DFT-PBEsol gives the (310) face of bcc V a surface energy of 2.79 J/m2. As measured, V (bcc, Im-3m) has a mean surface energy of 2.5 J/m².
DFT-r2SCAN predicts that Sn2GeO6 (P4_2/mnm, #136) has a bulk modulus of 220 GPa.
DFT-r2SCAN predicts that A15 Nb3Al has a net moment of 0.00 μB/atom.
r2SCAN+D4 predicts that Sb2OS2 (P4/nmm, #129) has a density of 5.39 g/cm³ and an energy above competing phases of 75 meV/atom. Measurements on Sb2OS2 (kermesite, P-1) find a density of 4.6 g/cm³ (specific gravity of natural mineral).